{"compound": "amorphous SiO2 film surface with an areal OH density of 4.1/nm²", "system": "tetraisopropoxohafnium adsorbed on a full inhibitor layer of bis(dimethylamino)dimethylsilane (bound by SiMe2(NMe2)2 + H* → SiC4H12N* + C2H7N; 2.1 per nm²), less one molecule per cell,, 1.45 nm² cell", "method": "transition-state theory on HSE06-D3(BJ)//r²SCAN+rVV10", "remark": "not checked against measurements; crowded by its periodic images; one patch of a glass that a learned potential made; the reference layer relaxed to a lower form; the slab has a lower form; with estimated vibrations", "Arrhenius activation energy of molecular desorption (250 °C) [eV]": 1.20, "log10 of the rate constant of molecular desorption in s⁻¹ (150 °C)": 5.5, "log10 of the rate constant of molecular desorption in s⁻¹ (250 °C)": 8.3, "log10 of the rate constant of molecular desorption in s⁻¹ (350 °C)": 10.1}
{"compound": "gas-phase reaction Zn(nBu)Cl → ZnCl + nBu", "method": "a collision-limit estimate on ωB97M-V//PBE0-D3(BJ)", "remark": "not checked against measurements", "log10 of an upper bound on the high-pressure rate constant in s⁻¹ (200 °C)": -13.7, "log10 of an upper bound on the high-pressure rate constant in s⁻¹ (300 °C)": -8.0, "log10 of an upper bound on the high-pressure rate constant in s⁻¹ (400 °C)": -4.0}
{"compound": "δ-Ni3Sb", "system": "averaged over orientations, single crystal with fully diffuse surfaces, with the a axis shorter than b", "method": "PBEsol + a Boltzmann size-effect model", "remark": "not checked against measurements; its bulk resistivity comes from a calculation that missed its lab check", "square-wire resistivity at 295 K (5 nm wide) [μΩ cm]": 29.9, "square-wire resistivity at 295 K (10 nm wide) [μΩ cm]": 20.5, "square-wire resistivity at 295 K (20 nm wide) [μΩ cm]": 15.9, "square-wire resistivity at 295 K (50 nm wide) [μΩ cm]": 13.2}
{"compound": "TiO2 with a rutile-type crystal structure", "system": "(100) film clamped to the lattice of IrO2, space group Pnn2, the ideal rutile cell's axes", "method": "r²SCAN+rVV10", "remark": "not checked against measurements", "lattice constant a [Å]": 4.526, "lattice constant b [Å]": 4.474, "lattice constant c [Å]": 3.161, "volume per formula unit [Å³]": 32.00}
{"compound": "the aqueous cleavage of the Si-N bond of SiH3-NHSiH3 (a cluster model of hydrogen-rich nitride or polysilazane) by H3PO4", "system": "3 further explicit waters, etchant at 1 mol/L, direct path with no adduct", "method": "ωB97M-V/SMD//B3LYP-D4", "remark": "this method missed its lab check", "electronic energy of the reactant complex relative to the separated reactants [kJ/mol]": -27.7, "electronic energy of the transition state relative to the separated reactants (Si-O forms and Si-N breaks) [kJ/mol]": -18.2, "electronic energy of the product complex relative to the separated reactants [kJ/mol]": -87.9}
{"compound": "reaction MoO2Br2* + SiH3* → MoO2Br* + SiH3Br* on Si-terminated hexagonal MoSi2(10-11)", "method": "rev-vdW-DF2", "remark": "this method puts whole depositions too far uphill", "reaction energy (each species adsorbed separately) [eV]": 0.59}
{"compound": "Ti at the Σ7 (111) twist grain boundary in fcc Cu", "system": "one solute atom per 1.16 nm²", "method": "RPBE", "remark": "only its sign in r2SCAN was checked against measurements", "Rice-Wang change in the work of separation per solute atom (negative if embrittling) (solute at its most stable site on either fracture surface) [eV]": 0.00}
{"compound": "the gas-phase reaction Hf(NMe2)3(NEt2) → HfH(NMe2)3 + EtN=CHMe", "method": "ωB97M-V//PBE0-D3(BJ)", "remark": "not checked against measurements; the saddle lies below the separated products", "activation enthalpy at 298 K (one step) [kJ/mol]": 153.5, "Gibbs energy of activation at 298 K and 1 bar (one step) [kJ/mol]": 158, "Gibbs energy of activation at 500 K and 1 bar (one step) [kJ/mol]": 160, "Gibbs energy of activation at 700 K and 1 bar (one step) [kJ/mol]": 161}